| compound | case | method | remark | result |
|---|---|---|---|---|
| α-quartz SiO2(0001) with 9.7 geminal silanols per nm², after 6.3 exchanges per nm² of OH for F | one impact of a neutral 25 eV Ar atom, incident along the normal, aimed at a point 0.1 Å from the highest Si atom, on a line that passes 1.10 Å from F 0.1 Å above the top and 1.50 Å from O 0.4 Å below the top, slab at 0 K, at the moment of the greatest force on the projectile | DFT (r2SCAN) | not checked against measurements; one trajectory, not a mean | potential energy U, with U = 0 for the slab at rest and the projectile infinitely far away 8.91 eV |
| gaseous GaCl3(OMe2) | name: trichloro(dimethyl ether)gallium | G0W0@ωB97X-D3(BJ)//ωB97X-D3(BJ) | not checked against measurements | binding energy of occupied level 2 counted down from the HOMO, degenerate levels counted once 11.6 eV; binding energy of occupied level 3 counted down from the HOMO, degenerate levels counted once 11.9 eV; binding energy of occupied level 4 counted down from the HOMO, degenerate levels counted once 12.5 eV; binding energy of occupied level 5 counted down from the HOMO, degenerate levels counted once 13.0 eV; binding energy of occupied level 6 counted down from the HOMO, degenerate levels counted once 13.1 eV; binding energy of occupied level 7 counted down from the HOMO, degenerate levels counted once 14.1 eV |
| Hf0.5Zr0.5O2/SiO2 bilayer on (001) silicon | Si dangling bond (backed by two Si and one O) (charge +1; 1.0 Å into the Si from the Si/SiO2 interface at the channel's lower face; nearest its centre are Si at 0.0 Å, O at 1.6 Å and Si at 2.3 Å) in a stack | PBEsol on HSE06 geometries | atoms' shifts narrowly missed their lab check; one small model of the interface | Si 2p ΔBE due to the defect (initial state, single atom, r = 3.7 Å from the defect centre) 0.30 eV; mean defect-induced chemical shift of the silicon 2p binding energy (initial state, 2 atoms at 3.8 Å from the defect centre) 0.30 eV; Si 2p ΔBE due to the defect (initial state, single atom, r = 3.9 Å from the defect centre) 0.29 eV; Si 2p ΔBE due to the defect (initial state, single atom, r = 4.0 Å from the defect centre) 0.26 eV; Si 2p ΔBE due to the defect (initial state, single atom, r = 4.1 Å from the defect centre) 0.35 eV; O 1s ΔBE due to the defect (initial state, single atom, r = 4.1 Å from the defect centre) 0.25 eV |
| B4 zinc(II) oxide | nearest-neighbor Li_Zn–In_Zn pair, charge 0, atom: O with 2 Zn at 1.96 Å, 1 Li at 2.00 Å and 1 In at 2.02 Å, 2.0 Å from the defect | r2SCAN ΔSCF | such values missed their lab check | O 1s binding energy shift with respect to the pristine bulk -0.10 eV; initial-state term of ΔEB(O 1s) (defective minus perfect crystal) -0.11 eV; ΔEB(O 1s) due to final-state effects (vs. the pristine host) 0.01 eV |